Calculated properties

| Compound | Space group | Case | experiment | Theory | Result |
|---|---|---|---|---|---|
| LiCaZn12 | Fm-3c | - | - | DFT (LDA) | magnetic moment per atom 0.0 μB/atom |
| ZrMoGe | No. 64 | - | - | DFT-r2SCAN | magnetic moment per atom 0.0 μB/atom |
| Cd2Ge2AsP3 | P2221 | - | - | G0W0 from r²SCAN, with spin-orbit coupling where it matters, averaged at 300 K, over all directions | avg. m_h* at the G0W0 level 0.30 mₑ |
| CdSb2 | No. 98 | temperature: 300, carriers: holes, doping: 19 | - | DFT-r2SCAN | μ_h (AMSET, 300 K, second-best axis) 157 cm2/V·s; relative contribution of polar optical phonons to hole scattering in the pure crystal at room temperature 98 %; polar optical phonon scattering rate of holes in the pure crystal at room temperature 27.8 per ps; hole mobility at p = 10¹⁹ cm⁻³ and 300 K (AMSET) 142 cm2/V·s; AMSET-predicted p-type electrical conductivity at a carrier density of 10¹⁹ cm⁻³ and T = 300 K 228 S/cm; AMSET best-axis power factor S²σ at optimal hole doping at room temperature 51.3 μW/(cm K²) |
| Ba3AsN | No. 62 | - | - | r²SCAN+rVV10 | magnetic moment per atom 0.0 μB/atom |
| NaLiInBi | No. 129 | - | - | DFT-r2SCAN | magnetic moment per atom 0.0 μB/atom |
| ScNb7Ni2 | No. 123 | - | - | DFT-r2SCAN | density 8.01 g cm⁻³; decomposition energy (negative if stable) 62 meV atom⁻¹; cohesive energy 5.92 eV/atom; DOS at the Fermi level 1.00 per eV per atom |
| Hf3Pt3Sb4 | No. 220 | - | - | DFT-HSE06 | theoretical direct band gap 1.49 eV |
| ZrMnCo2As2 | No. 122 | double counting: fixed, bands: r2scan, kelvin: 600 | - | r²SCAN+DMFT at 600 K with a fixed double counting | sensitivity of the electrical resistivity to a factor-of-ten decrease in the assumed scattering rate 0.00 %; S²σ (paramagnetic, DMFT, T = 600 K) 2.9 μW/(cm K²); κ_e(600 K) from paramagnetic DMFT 2.2 W/mK |
| YSi8O | No. 166 | temperature: 300 | - | DFT-HSE06 | phonon thermal conductivity along c at room temperature from Boltzmann transport calculations with the HSE06 hybrid functional 13.48 W/mK |
| BONH2 | No. 19 | - | - | HSE06+D3 | theoretical band gap 5.7 eV |
| Y2VO4(PO4) | No. 119 | - | - | DFT-r2SCAN | ΔE_f -3.3 eV/atom |
| Tl2Hg2ZnS4 | C2/c | carriers: holes, per-atom: 0.05 | - | DFT-PBEsol | T_c at a hole doping level of 0.05 per atom 3.4 K; superconducting critical temperature T_c at a hole doping of 0.05 per atom (anisotropic theory) 3.5 K; EPC constant λ for p-type doping of 0.05 holes/atom 0.99; ħω_log at a doping level of 0.05 holes per atom 4.6 meV |
| Ra2U2O7 | No. 227 | - | - | r²SCAN+U | largest local moment 0.93 μ_B; J_s 0.00 T; magnetic energy difference ΔE = E_other − E_FM (lowest-energy other order) -6 meV per magnetic atom |
| Cd2GaNbO6 | No. 14 | - | - | r²SCANh | optical permittivity ε_opt 4.86; min. optical phonon freq. (Γ point) 82 cm^-1; top of the phonon spectrum at Γ with the LO–TO correction applied 800 cm^-1 |
| Pb2Ce2N2Se3 | No. 166 | temperature: 600, bands: hse06, carriers: electrons, doping: 19 | - | r²SCAN's bands fitted to HSE06's (with spin-orbit coupling) | HSE06+SOC band gap of the bands used 0.97 eV |
| K2Ni3TeO8 | No. 14 | - | - | r²SCAN+U | ΔE_f -1.4 eV/atom |
| ScTiRuIr | F-43m | - | - | DFT-r2SCAN | bulk modulus B 203 GPa |
| ordered Mg0.5Hg0.5Sb2 | No. 22 | - | - | DFT-HSE06 | theoretical band gap 0.5 eV |
| Ta3B3N | Cmcm | (010) surface | - | DFT-r2SCAN | workfunction 2.5 eV |
| InGaO3 II | - | temperature: 300, bands: hse06, carriers: electrons, doping: 19 | InGaO3 (β-Ga2O3 type, C2/m): band gap 3.3 eV (approximate) | derived from HSE06 and from r²SCAN's bands fitted to HSE06's (with spin-orbit coupling) | theoretical band gap including spin-orbit coupling 3.28 eV |
| Ra2Pb | Pnma | - | - | r²SCAN with spin-orbit coupling | E_inv (r2SCAN, negative for inverted bands) 0.31 eV |
| ordered TaSb0.5As0.5 | No. 187 | - | - | r²SCAN+rVV10 | ΔE_f -0.3 eV/atom |
| Ti2AlC2 | No. 187 | - | - | DFT-r2SCAN | shear modulus G 123 GPa; modulus of elasticity in tension 302 GPa |